DFT results

- TaHg5 in P4/mmm: TM density of states within about 0.2 eV of the Fermi level 0.616 states/eV per atom